At the PET-MAD-S 1.6 (machine-learned potential) level, neutral nitrogen in an interstitial position in Be (P63/mmc, #194) (36-atom cell, from the pure elements) shows a formation energy of 1.27 eV.

According to DFT (PBE), NiRuZrSi2 (1 0 0) (I-4m2, #119) (5.8 Å film) has a density of states within about 0.2 eV of the Fermi level of 0.788 states/eV per atom.

At the DFT (PBE) level, Sc3AlGa2N6 (C2/m) shows a lattice constant a of 5.396 Å, a lattice constant b of 9.341 Å and a lattice constant c of 5.286 Å.

At the TPSS level, a neutral single vacancy in A7 Sb (32-atom cell) shows a density of states within about 0.4 eV of the Fermi level of 0.349 states/eV per atom.

At the vdW-DF-C09 level, a neutral Zn vacancy (site 2 of 3) in MgHgZn3S5 (Cm) (30-atom cell, from the pure elements) (remark: doubtful: it includes the strain energy of another functional's geometry) shows a formation energy of 4.32 eV.

According to MACE-MPA-0 (machine-learned potential), Si2As3PO14 (P1, #1) has a transverse speed of sound in a polycrystal of 4.239 km/s and an elastic Debye temperature of 632.0 K.

At the DFT (PBE) level, Mg3HgS3Se (11-20) (P3m1, #156) (6.2 Å film) shows a surface energy of 0.43 J/m2.

According to DFT-LDA, TaNbCl8 (C2) has a shear modulus (Hill average) of 13.19 GPa, a Young's modulus (Hill average) of 33.64 GPa and a highest zone-centre vibration of the computed cell of 397.9 cm⁻¹.